At the r2SCAN+rVV10 level, GaSiTe (R-3m, #166) shows a formation energy of -0.25 eV per atom.
According to r2SCAN+U, B2CeNiO6 (R-3, #148) has a formation energy of -2.70 eV per atom.
According to DFT-PBEsol, GaGeO3 (P-31m) has a formation energy of -1.71 eV per atom.
At the DFT (r2SCAN) level, N4YZr4 (C2/m, #12) shows a formation energy of -1.73 eV per atom.
At the DFT (r2SCAN) level, ClN36Sc30Ti6 (P1, #1) (nonmagnetic calculation) shows a formation energy of -2.01 eV per atom.
According to DFT (r2SCAN), inverse spinel magnesium indium oxide (Imma, #74) has a formation energy of -2.15 eV per atom.
At the DFT (r2SCAN) level, InLa7Nb24O72 (P1, #1) (nonmagnetic calculation) shows a formation energy of -3.05 eV per atom.
Experiment gives AlBeHO5Si (P21/c) a formation enthalpy of -2533 kJ/mol (euclase, 298 K). According to DFT (r2SCAN), euclase (AlBeHO5Si) has a formation energy of -2.79 eV per atom.
According to DFT (r2SCAN), Al4Ni15Ti (P4/mmm, #123) has a formation energy of -0.44 eV per atom.
According to DFT (r2SCAN), LaNi5Si2 (Immm) has a formation energy of -0.53 eV per atom.
At the DFT (r2SCAN) level, Ta18RhGe11 (C2) (no spin) shows a formation energy of -0.35 eV per atom.
At the r2SCAN+D4 level, Cl2Er2Sb (P-3m1, #164) shows a formation energy of -1.90 eV per atom.
At the r2SCANh level, Zr3SnMo8O32 (C2) shows a formation energy of -2.36 eV per atom.
According to r2SCAN+rVV10, 2H-tantalum diselenide (nonmagnetic calculation) has a formation energy of -0.93 eV per atom.
At the DFT-PBEsol level, ScSnTi2 (Cmcm, #63) shows a formation energy of -0.43 eV per atom.
At the r2SCAN+rVV10 level, Ag2GeHgS2Se2 (P1, #1) shows a formation energy of -0.26 eV per atom.
At the DFT (r2SCAN) level, Ba24GeNb15O64 (R3m, #160) shows a formation energy of -3.10 eV per atom.
At the r2SCAN+U level, Cu32Hg15O64Pb (I-4, #82) shows a formation energy of -0.56 eV per atom.
At the DFT (r2SCAN) level, η-Nb3Ni2Si shows a formation energy of -0.42 eV per atom.
At the DFT (r2SCAN) level, N3OTi8 (C2/m, #12) shows a formation energy of -1.57 eV per atom.
At the hybrid DFT (HSE06) level, Cd15NiO16 (Im-3m, #229) shows a formation energy of -1.04 eV per atom.
At the hybrid DFT (HSE06) level, CaNbO3 (Pnma) shows a formation energy of -2.87 eV per atom.
At the r2SCANh level, L12 Pt3Zn shows a formation energy of -0.40 eV per atom.
According to DFT (r2SCAN), Ti36B (P-3m1) (no spin) has a formation energy of 0.00 eV per atom.